| Compound | Method | Remark | Site-to-site standard deviation of the oxygen vacancy filling energy (from ½F2, charge +2 → +1, E_F at the conduction band minimum) [eV] |
|---|---|---|---|
| F_O defect in a-In-Zn-O (In/Zn = 1/2) | HSE06 hybrid DFT | a learned potential made the glass; not checked against measurements | 0.81 |